Crystal & Space group & Method & Result \\
\hline
Dy(OH)$_{2}$Cl & P2$_{1}$/m & r2SCAN+rVV10 & nearest neighbours (O–H) 0.97 Å; nearest neighbours (Dy–O) 2.31 Å; nearest neighbours (H–Cl) 2.44 Å \\
intermetallic Ca$_{4}$Pd$_{4}$Sn$_{3}$ & C2/c & DFT-r2SCAN & nearest neighbours (Pd–Sn) 2.63 Å; nearest neighbours (Ca–Pd) 2.96 Å \\
La3Y2Sn3 & P63/mcm & DFT-r2SCAN & nearest neighbours (La–Sn) 3.23 Å; nearest neighbours (Y–Sn) 3.35 Å \\
C16H16N4 & P-1 & r2SCAN+rVV10 & nearest neighbours (H–N) 1.01 Å; nearest neighbours (C–H) 1.09 Å; nearest neighbours (C–N) 1.15 Å; nearest neighbours (C–C) 1.34 Å \\
potassium lithium neptunium bromide KLiNpBr$_{6}$ & P$\bar{3}$1c & r2SCAN+rVV10 & nearest neighbours (Li–Br) 2.74 Å; nearest neighbours (Np–Br) 2.77 Å; nearest neighbours (K–Br) 3.21 Å \\
intermetallic Zr$_{6}$RhBi & Pm$\bar{3}$ & DFT-r2SCAN & nearest neighbours (Zr–Zr) 2.65 Å; nearest neighbours (Zr–Rh) 3.08 Å; nearest neighbours (Zr–Bi) 3.13 Å \\
NH$_{2}$TeF$_{5}$ & P2$_{1}$ & r2SCAN+rVV10 & nearest neighbours (N–H) 1.02 Å; nearest neighbours (Te–F) 1.85 Å \\
trilithium antimonide & Fm$\bar{3}$m & DFT-r2SCAN & nearest neighbours (Li–Li) 2.83 Å; nearest neighbours (Li–Sb) 2.83 Å \\
intermetallic Ti$_{2}$NbAu & P4/mmm & DFT-r2SCAN & nearest neighbours (Ti–Nb) 2.78 Å; nearest neighbours (Ti–Au) 2.84 Å \\
thallium mercury neptunium chloride Tl$_{2}$HgNpCl$_{8}$ & P2/m & r2SCAN+rVV10 & nearest neighbours (Hg–Cl) 2.32 Å; nearest neighbours (Np–Cl) 2.62 Å; nearest neighbours (Tl–Cl) 3.07 Å \\
YZnPS & R$\bar{3}$m & r2SCAN+rVV10 & nearest neighbours (Zn–P) 2.42 Å; nearest neighbours (Y–S) 2.61 Å \\
palladium bismuth phosphide Pd$_{4}$BiP & P2$_{1}$/m & DFT-r2SCAN & nearest neighbours (Pd–P) 2.30 Å; nearest neighbours (Pd–Bi) 2.83 Å \\
C$_{9}$H$_{12}$N$_{4}$O & P$\bar{1}$ & r2SCAN+rVV10 & nearest neighbours (H–N) 1.04 Å; nearest neighbours (C–H) 1.09 Å; nearest neighbours (C–N) 1.16 Å; nearest neighbours (C–O) 1.24 Å; nearest neighbours (C–C) 1.38 Å \\
actinium iridium telluride Ac$_{2}$IrTe & R$\bar{3}$m & r2SCAN+rVV10 & nearest neighbours (Ac–Ir) 3.03 Å; nearest neighbours (Ac–Te) 3.43 Å \\
C$_{2}$H$_{7}$N$_{4}$NaO$_{2}$ & Pnma & r2SCAN+rVV10 & nearest neighbours (O–H) 0.98 Å; nearest neighbours (C–H) 1.09 Å; nearest neighbours (N–N) 1.31 Å; nearest neighbours (C–N) 1.34 Å; nearest neighbours (Na–O) 2.40 Å \\
intermetallic VRu$_{3}$Ir & P2$_{1}$/m & DFT-r2SCAN & nearest neighbours (V–Ru) 2.61 Å; nearest neighbours (Ru–Ru) 2.63 Å; nearest neighbours (Ru–Ir) 2.65 Å \\